Simulation summary

[the learned potential PET-MAD (on structures that it relaxed and DFT didn't)] BiCuS2 [Pnma], ion: Cu, by: vacancy: migration barrier for Cu by vacancies, by a learned potential = 0.64 eV